According to PET-OMat-S (machine-learned potential), Ge2SbTe4 (C2/m, monoclinic) (remark: without LO-TO splitting) has an ω_max(Γ) of 181 cm⁻¹.
According to GGA-PBEsol, the BaMn3As3 (0001) surface (P63/m, hexagonal) (film 4.1 angstroms in thickness) has a specific surface energy of 1.06 J/m^2.
At the GGA-PBEsol level, Ru substituting for In in In2S3 (R-3c) (1 in 12) shows a M_tot per cell of 0.996 μ_B and a largest atomic spin magnetic moment of 0.583 μ_B.
At the B3PW91 level, Sn2TeSeO10 (C2, monoclinic) shows a lowest photon energy hν with α ≥ 10 μm⁻¹ of 4.615 eV, a reflectance (589 nm) of 8.556 %, an optical constant n at 589 nm of 1.827, an extinction coefficient at 589 nm of 0.000, an optical constant n at 193 nm of 1.868 and an extinction coefficient at 193 nm of 0.488.
According to r²SCAN, Mg3RuPd2In2Ge (Amm2, orthorhombic) has a near-Fermi-level density of states (DOS, window half-width ≈ 0.4 eV) of 0.361 states/eV per atom, a Hill-averaged shear modulus G_H of 38.79 GPa, an E_VRH of 102.9 GPa, an alloy formation enthalpy from the P-62m parent compounds Mg3RuPd2Ge3 and Mg3RuPd2In3 of -12.82 meV per atom, a Voigt-Reuss-Hill Poisson ratio ν_VRH of 0.326 and a longitudinal acoustic velocity (polycrystalline average) of 4.570 km s⁻¹.
At the MS-PBEl level, Ca2CoCu2O5 (Cmmm, orthorhombic) shows a net magnetization of 0.27 μB per atom.
According to BEEF-vdW, the NiCu2Sn4 (001) surface (C2/m, monoclinic) (film 5.1 angstroms in thickness) (remark: doubtful) has a near-Fermi-level density of states (DOS, window half-width ≈ 0.2 eV) of 0.346 states/eV per atom.
At the vdW-DF-cx level, Li substituting for Cu in SrNiCuGa (R3m, rhombohedral) (1 in every 8 substituted) (remark: doubtful: it includes the strain energy of another functional's geometry) shows a substitutional energy of 0.13 eV.
At the BEEF-vdW level, Mg substituting for Mo in dimolybdenum carbide (P-31m, trigonal) (1 in every 18 substituted) shows a near-Fermi-level density of states (DOS, window half-width ≈ 0.4 eV) of 0.592 states/eV per atom.
According to GGA-PBEsol, Bi3AsTe3 (P21/m, monoclinic) (remark: without LO-TO splitting) has an ω_max(Γ) of 145 cm⁻¹.
According to r2SCAN+D3(BJ), an ultrathin sheet of In3Ga3STe5 (Cm, monoclinic) (1 monolayer) (remark: doubtful) has a CBM depth below vacuum of 3.88 eV.
According to PET-OMat-S (machine-learned potential), the MnPdP (100) surface (P4/nmm, tetragonal) (film 3.6 angstroms in thickness) has a specific surface energy of 1.34 J/m^2.